First-principles data

CuAl2 (I4/mcm), Cu-Al divacancy | RPBE (remark: the same calculation in r2SCAN missed its lab check on diffusion in compounds) | migration barrier (along c) 0.46 eV | activation energy of diffusion, formation plus migration (along c, stoichiometric crystal at 300 °C) 2.32 eV
Zr vacancy on Si-terminated C49 ZrSi2(130), most stable bulk-truncated termination | PBEsol (remark: the same calculation in r2SCAN missed its lab check on pure metals' adatoms; its lowest form is Si vacancy plus Zr vacancy plus Si adatom; a lower path may exist; a lower form of the defect may exist; this ideal face wouldn't be stable in equilibrium) | migration barrier (along [001]) 2.57 eV | activation energy of diffusion, formation plus migration (along [001], stoichiometric crystal at 300 °C) 3.03 eV | migration barrier counted from the lowest metastable state on its path (along [001]) 2.43 eV
NiAl (Pm-3m, no. 221), vacancy-mediated Ga diffusion, occupying the Ni lattice site, associated with a missing Ni atom | r2SCAN (remark: not checked against measurements; an upper bound; activation energies built on it missed their lab check) | migration barrier (in all three dimensions) 2.89 eV | top of the highest hop in which the guest moves (above the lowest guest-vacancy pair) 1.19 eV
diffusion of the Ru vacancy in bulk CsCl-type RuAl | PBEsol (remark: not checked against measurements) | migration barrier 2.19 eV
4H-SiC (P63mc), Ga migration by the vacancy mechanism, path: the lowest for long-range travel within one plane, on Si's site, paired with a vacancy of Si, charge -1 | HSE06 (remark: the pair may not be bound; not checked against measurements) | migration barrier 5.51 eV
tetragonal GeO2, Si(i) diffusion, path: the lowest for long-range travel along one line, charge +4 | r2SCAN (remark: not checked against measurements) | migration barrier 0.82 eV | migration volume (positive if pressure raises the barrier) -0.6 Å³ | slope of the migration barrier with tensile biaxial strain in the (001) plane 29 meV/% | slope of the migration barrier with tensile strain under uniaxial stress along [100] 8 meV/%
MoN (Pnma), W migration by the interstitial mechanism, axes b < c < a | HSE06 on r2SCAN geometries (remark: not checked against measurements; the perfect host can distort, which makes this less sure; a hybrid on so coarse a k-mesh is unreliable in a metal) | migration barrier (along [010]) 2.62 eV
Ti2CN (I41/amd, no. 141), vacancy-mediated Ag diffusion, ordered-alloy cell, substitutional defect at Ti as a complex with a Ti monovacancy | r2SCAN (remark: not checked against measurements; activation energies built on it missed their lab check) | migration barrier (within the (001) plane) 4.60 eV | upper bound on the migration barrier (in all three dimensions) 4.65 eV | top of the highest hop in which the guest moves (above the lowest guest-vacancy pair) 3.51 eV